DFT results

LaYH6O6 (No. 174) by PBEsol => mean atomic volume 9.1 Å³ per atom